Calculated properties

Within r²SCAN, Ag3Mg2SnS6 (space group C2/m) is found to have an average Bader volume per Ag atom of 17.8 Å^3, an average Bader volume per Mg atom of 5.8 Å^3, an average Bader volume per Sn atom of 14.5 Å^3 and an average Bader volume per S atom of 24.8 Å^3.
MgCu (space group R-3m) was studied in r²SCAN, where its average Bader charge of Mg equals 1.48 e and its average Bader charge of Cu equals -1.48 e.
Sr2CoPdO6 (space group P-1) was studied in r2SCAN+U, where its modulus of elasticity in shear equals 45.4 GPa, its Young's modulus equals 121 GPa, its Poisson's ratio equals 0.33, its D_calc equals 5.87 g/cm3, its incompressibility K equals 117 GPa and its universal elastic anisotropy index equals 0.62.
Within r2SCAN+U+rVV10, BiMnBr5 (space group C2/c) is found to have a net magnetic moment μ of 0.0 μ_B/atom.